First-principles data

Within MGGAC, ZrCu6Al in P4/mmm (on the lattice of ZrPt6Al) is found to have a D(E) averaged from about 0.2 eV below to about 0.2 eV above EF of 0.543 states/eV per atom.
Within mBEEF, Ge7C in #6 (remark: doubtful: it includes the strain energy of another functional's geometry) is found to have a ΔHf of 0.30 eV atom⁻¹.
CO2 (carbon dioxide) in #60 (at 1.5 GPa) was studied in LDA, where its calculated smallest valence-to-conduction band gap at the same k-point equals 6.550 eV.
Within r²SCAN, ordered Hf0.5Ti0.5PdNiAl in #31 (-1% biaxial strain in the (001) plane) is found to have a D(E) averaged from about 0.4 eV below to about 0.4 eV above EF of 0.637 states/eV per atom, a ΔE vs. the undeformed cell of 1.156 meV per atom and an average in-plane stress (σxx + σyy)/2 (tensile > 0) of -1.089 GPa.
HfAuGa in P-62m (on the lattice of HfRhGa) was studied in HSE, where its calculated band gap equals 0.00 eV.
Within r²SCAN, ordered Rb1.5Cs0.5AgBi in #6 is found to have an arithmetic mean of the Voigt and Reuss shear moduli of 6.07 GPa, an isotropic Young's modulus in the Voigt–Reuss–Hill (VRH) scheme of 16.07 GPa, a Voigt-Reuss-Hill Poisson ratio ν_VRH of 0.324, an aggregate compressional wave velocity VP of 2.120 km/s and a transverse sound velocity vt of the polycrystalline aggregate of 1.083 km/s.
Ga5N3As2 in R3m was studied in PET-OMAD-S (machine-learned potential), where its V/N equals 15.3 Å3/atom.
Within GGA-PBEsol, Ni2Mn in #164 (remark: not the ground state) is found to have a M_orb for the most magnetic atomic species of 0.009 Bohr magnetons.